According to PBEsol, Sc8C3N [#166] has a density of states within about 0.4 eV of the Fermi level of 0.735 states/eV per atom.
According to optB88-vdW, Pd6AgAl2 [#69] has a density of states within about 0.4 eV of the Fermi level of 0.362 states/eV per atom.
According to HSE06, phosphorus on the nitrogen site in Zr3GaN2 [#194] (1 in 12) has a density of states within about 0.4 eV of the Fermi level of 0.339 states/eV per atom.
According to r2SCAN, a neutral gold antisite on the zirconium site in MgZrAu6 [#12] (32-atom cell) has a density of states within about 0.4 eV of the Fermi level of 0.351 states/eV per atom.
According to HSE06, a neutral As-on-Mo antisite (site 1 of 2) in K2Mo3As3 [P-6m2] (32-atom cell) has a density of states within about 0.4 eV of the Fermi level of 0.323 states/eV per atom.
According to BEEF-vdW, Au substituting for Cu (site 2 of 3) in TiCu3Zn4 [P4/mmm] (1 in 12) has a density of states within about 0.4 eV of the Fermi level of 0.501 states/eV per atom.
At the r2SCAN level, zinc on the silicon site (10-fold site) in W3Si4 [#139] (12.5% Zn) shows a density of states within about 0.4 eV of the Fermi level of 0.274 states/eV per atom.
According to HSE06, calcium on the gold site (next to 10 Au and 2 Sn) in Au5Sn [#155] (1 in 20) has a density of states within about 0.4 eV of the Fermi level of 0.244 states/eV per atom.